First-principles data

According to HSE06 hybrid DFT, rhombohedral Gd$_{3}$InO$_{6}$ (R$\bar{3}$, no. 148) has a calculated VBM–CBM gap of 4.97 eV.

According to r2SCAN meta-GGA, γ-molybdenum monocarbide (P$\bar{6}$m2, no. 187) has a second-largest principal plasma energy ħω_p as a fraction of the largest of 1, a solar-weighted absorptance of a planar surface of 52 %, a visible light transmittance of a film 10 nm thick of 20 %, a plasmonic quality factor −ε$_{1}$/ε$_{2}$ at 633 nm of 0.00, an optical reflectance for 633 nm light of 47 % and a reflectance contrast between polarisations at 633 nm of 7 points.

According to r2SCAN+rVV10, monoclinic CoNi$_{2}$Pt$_{2}$ (C2/m, no. 12) has a shear modulus G of 92 GPa and a modulus of elasticity in tension of 245 GPa.

According to r2SCAN+rVV10, the (100) surface of Y4CoSc3W4O24 (P1) (no spin) has a surface energy of 1.58 J/m².

According to r2SCAN meta-GGA, rhombohedral lead scandium antimonate (R3, no. 146) has a cell volume per atom of 13.5 A^3/atom.

At the phonons at Γ and the response to a field (r2SCAN) level, monoclinic SeTe$_{2}$ (P2$_{1}$/c, no. 14) (temperature: 300, bands: hse06, carriers: holes, doping: 19) shows a relative permittivity ε$_{r}$ (static, AMSET input) of 17.1 and an effective polar optical phonon energy of 7 meV.

At the r2SCAN meta-GGA level, cubic BiCa$_{4}$Sb$_{3}$ (Pm$\bar{3}$m, no. 221) shows a smallest principal plasma frequency ħω_p of 3.66 eV, a second-largest principal plasma energy ħω_p as a fraction of the largest of 1, a solar-weighted absorptance of a planar surface of 54 %, a visible light transmittance of a film 10 nm thick of 75 %, a plasmonic quality factor −ε$_{1}$/ε$_{2}$ at 633 nm of 1.52 and an optical reflectance for 633 nm light of 66 %.

At the r2SCAN meta-GGA level, InSnSbO6 (P42nm) shows a mass per unit volume of 6.84 g/cm^3, an E$_{hull}$ (compound itself excluded from the hull) of 3 meV atom⁻¹ and a cohesive energy of 4.57 eV/atom.

At the r2SCAN+rVV10, for the best-conducting or the mean polarisation level, tetragonal Ga$_{4}$GeN$_{5}$ (I$\bar{4}$, no. 82) shows a lowest plasmon energy for the electric field along the most conductive direction or averaged over directions of 1.81 eV.

According to r2SCAN+rVV10, rhombohedral O$_{5}$Sn$_{3}$Ti (R3, no. 146) has a mass per unit volume of 5.50 g/cm^3, an E$_{hull}$ (compound itself excluded from the hull) of 166 meV atom⁻¹ and a cohesive energy of 5.22 eV/atom.

At the r2SCAN+rVV10 level, cubic BH$_{4}$I$_{7}$In$_{8}$ (F$\bar{4}$3m, no. 216) shows a formation energy from the elements of -0.31 eV/atom.

At the r2SCAN+rVV10 level, tetragonal ordered ScGa$_{0.5}$Al$_{2.5}$ (P4/mmm, no. 123) shows a formation energy from the elements of -0.49 eV/atom.

According to phonons alone in r2SCAN, at 300 K, hexagonal Nb$_{9}$PS$_{8}$ (P$\bar{6}$m2, no. 187) (spin-orbit: if heavy) has a resistivity due to phonon scattering at 300 K, calculated with the r2SCAN functional and any correction for spin-orbit interaction of 21.86 uOhm cm and an electron MFP at 300 K (r²SCAN, incl. SOC correction if any) of 4.8 nm.

According to r2SCAN+rVV10, trigonal AlGe$_{2}$Ir$_{2}$ (P3m1, no. 156) has a bulk modulus B of 196 GPa.

According to BEEF-vdW, BaRe2Os4B2 (I4/mmm) has a mass per unit volume of 14.24 g/cm^3, an E$_{hull}$ (compound itself excluded from the hull) of 162 meV atom⁻¹ and a N(E$_{F}$) of 0.64 per eV per atom.

At the r2SCAN meta-GGA level, a (112) slab of monoclinic Hf$_{3}$O$_{9}$Sb$_{2}$ (C2, no. 5) (remark: perhaps lowered by a distortion) shows a surface energy of 0.61 J/m².